According to r2SCAN+rVV10, cubic ruthenium aluminide (110) grown on cubic cadmium sulfide (110) (remark: this method failed a lab check: work of separation) has a work of separation of 1.82 J/m².
At the r2SCAN+rVV10 level, orthorhombic calcium zirconate (001) grown on perovskite lanthanum rhodate (001) shows a work of separation of 3.21 J/m², a shortest distance across of 2.07 Å and an interface dipole of -0.150 eV.
At the r2SCAN+rVV10 with HSE06 band edges level, Fm-3m LiF(100) on Pm-3m CsHgF3(100) shows a valence offset (film less substrate) of -2.20 eV and a conduction offset (film less substrate) of 7.32 eV.
According to r2SCAN+rVV10, I41/amd TiO2(101) on Cc Cu2GeS3(010) has a work of separation of 0.935 J/m², a shortest distance across of 1.84 Å and an interface dipole of -0.0491 eV.
At the r2SCAN+rVV10 level, cubic niobium-germanium(100) grown on hexagonal beryllium oxide (10-10) shows a shortest distance across of 2.17 Å and an interface dipole of 0.309 eV.
According to r2SCAN meta-GGA, rhombohedral CaTi3N4 (R-3m) has an energy of formation of -1.78 eV per atom.
At the r2SCAN+rVV10 level, cubic YZn(111) grown on fluorite calcium fluoride (111) shows a shortest distance across of 2.23 Å and an interface dipole of 0.610 eV.
At the r2SCAN+rVV10 level, fcc aluminum(111) grown on scheelite-type CaZnF4(112) shows a shortest distance across of 1.82 Å and an interface dipole of 0.335 eV.